Computed values

NaMgP (space group P4/nmm) | HSE | computed band gap 2.42 eV
MgGa2Ge2 (space group P-3m1) | r²SCAN | shear modulus 15.1 GPa | Young's modulus 41.8 GPa | Poisson ratio 0.38 | density 5.12 g/cm³ | hydrostatic bulk modulus 57.7 GPa | universal anisotropy index 2.0
VMnSi4 (space group C2/m) | r²SCAN | reflectance (450 nm) 47 % | reflectance (550 nm) 46 % | reflectance (633 nm) 44 % | reflectance (650 nm) 43 %
YScCu3 (space group Cmcm) | r²SCAN | plasma frequency 3.98 eV | rms Fermi velocity 3.97 ×10⁵ m/s | resistivity times mean free path 13.3 ×10⁻¹⁶ Ω m² | lowest plasma frequency 3.00 eV | highest plasma frequency 4.94 eV | resistivity times mean free path along best axis 8.81 ×10⁻¹⁶ Ω m²
Y3Pt2Sn3 (space group Cmcm) | r²SCAN | mean Bader basin volume (Y) 16.6 Å³ | mean Bader basin volume (Pt) 28.4 Å³ | mean Bader basin volume (Sn) 26.8 Å³
Y6As2P3Te (space group C2/m) | r²SCAN | states at the Fermi level 0.17 per eV per atom
YPSe2S2 (space group P-1) | r2SCAN+rVV10 | elastic constant (C44) 7.5 GPa | elastic constant (C55) 11.2 GPa | elastic constant (C66) 14.9 GPa | elastic constant (C14) 3.3 GPa | elastic constant (C15) -4.9 GPa | elastic constant (C16) -11.9 GPa
Ta2TeO8 (space group C2/m) | r²SCAN | volume 14.6 Å³ per atom